Computed values

| Formula | Case | Method | Remark | Lowest unoccupied orbital energy ε_LUMO of the slab relative to E_vac (post-step, any volatile product removed) [eV] |
|---|---|---|---|---|
| Si(111), with one H on each top Si atom | etch step (*Si)SiHCl2 → *SiH + SiCl2(g) (SiCl2 leaving), 1.15 nm² cell | r2SCAN+rVV10 | its k-points omit Γ, so the gap may be too wide | -3.62 |